Formula & Symmetry & System & Functional & Remark & Surface energy [J/m2] & experiment \\
\hline
rhombohedral Y$_2$Pt$_2$BiSb(11$\bar{2}$0) & R3m & 4.7 Å film & PET-OMat-S (machine-learned potential) & - & 0.98 & - \\
Ru3Co & Imm2 & (100) surface, 4.0 Å film & PET-OMat-S (machine-learned potential) & - & 2.88 & - \\
GaAl2As3 & I-4m2 & (100) surface, 4.1 Å film & MACE-MPA-0 (machine-learned potential) & - & 0.60 & - \\
tetragonal Ba$_2$TiO$_4$ (barium orthotitanate) & I4/mmm & (001) surface plane, 20.2 Å film & PET-OMat-S (machine-learned potential) & - & 0.31 & - \\
orthorhombic SrCu$_2$O$_3$(100) & Cmmm & 3.9 Å film & r²SCAN & - & 1.04 & - \\
rhombohedral Al$_2$NP(11$\bar{2}$0) & R3m & 8.6 Å film & GGA-PBEsol & - & 0.54 & - \\
monoclinic ZnP$_2$O$_6$ (zinc metaphosphate) & C2/c & (001) surface plane, 4.7 Å film & SevenNet-l3i5+D3(BJ) (machine-learned potential) & - & 0.99 & - \\
TiTaAl4 & Amm2 & (010) surface, 5.9 Å film & GGA-PBE & - & 1.94 & - \\
PdSn & Pnma & (100) surface, 12.3 Å film & GGA-PBEsol & - & 1.40 & - \\
TaWMo2 & Fm-3m & (110) surface, 4.5 Å film & r2SCAN+rVV10 & doubtful: it includes the strain energy of another functional's geometry & 3.33 & - \\
monoclinic Cd$_2$V$_2$O$_7$ (cadmium pyrovanadate) & C2/m & (110) surface plane, 11.1 Å film & PET-MAD-S 1.6 (machine-learned potential) & - & 0.54 & - \\
trigonal NbMo$_2$(0001) & P$\bar{3}$m1 & 8.4 Å film & rVV10 & doubtful: it includes the strain energy of another functional's geometry & 3.38 & - \\
Ga3AlN4 & P3m1 & (11-20) surface, 4.7 Å film & GGA-PBEsol & - & 2.09 & - \\
hexagonal NiCu(11$\bar{2}$0) & P$\bar{6}$m2 & 7.4 Å film & LDA & doubtful: it includes the strain energy of another functional's geometry & 2.57 & - \\
zinc-blende gallium(III) nitride(110) & - & 6.4 Å film & GGA-PBEsol & - & 1.92 & - \\
monoclinic Ge₃SSeTe & Cm & (010) face, t_film = 6.0 Å & PET-OMAD-S (machine-learned potential) & - & 0.49 & - \\
AlAs (aluminum arsenide) & - & (110) surface plane, 6.0 Å film & GGA-PBEsol & doubtful: it includes the strain energy of another functional's geometry & 0.86 & - \\
chalcopyrite AIS(110) & I$\bar{4}$2d & 4.1 Å film & GGA-PBEsol & - & 0.35 & - \\
rhombohedral ordered Cd$_{0.8}$Hg$_{0.2}$S$_{0.2}$Se$_{0.8}$(11$\bar{2}$0) & R3m & 8.6 Å film & GGA-PBE & doubtful: it includes the strain energy of another functional's geometry & 0.23 & - \\
trigonal Cr$_2$CN(0001) & P$\bar{3}$m1 & 8.1 Å film & WC & doubtful: it includes the strain energy of another functional's geometry & 0.83 & - \\
trigonal ordered AlP$_{0.25}$As$_{0.5}$Sb$_{0.25}$(11$\bar{2}$0) & P3m1 & 4.1 Å film & PET-MAD-S 1.6 (machine-learned potential) & - & 0.58 & - \\
Pd (palladium) & - & (111) surface plane, 4.5 Å film & GGA-PBEsol & - & 1.70 & Pd (fcc, Fm-3m): mean surface energy 2.1 J/m² \\
orthorhombic Cs$_2$TiCl$_4$Br$_2$(110) & Imm2 & 12.0 Å film & GGA-PBEsol & - & 0.07 & - \\
trigonal Ga$_5$AlN$_6$(10$\bar{1}$0) & P31m & 9.6 Å film & PET-OMat-S (machine-learned potential) & - & 1.69 & - \\